Simulation summary

r2SCAN with a full core hole predicts that an O atom (neighbours Zn at 1.92 Å (which has 4 O), In at 2.06 Å (5 O), In at 2.18 Å (5 O), In at 2.59 Å (4 O); 3.6 Å from the defect) at an O vacancy (charge 0; the missing O was bonded to 2 In, 1 Ga and 1 Zn; nearest metals In at 1.7 Å, In at 1.9 Å, Zn at 2.6 Å, Ga at 3.2 Å and Ga at 3.3 Å) in amorphous In-Ga-Zn-O (In:Ga:Zn = 5:1:3) (remark: such values missed their lab check; a learned potential made the glass) has a shift of the onset of the O K-edge absorption (relative to the same atom without the defect) of -0.72 eV and a shift of the centroid of the O K-edge absorption (relative to the same atom without the defect) of 0.18 eV.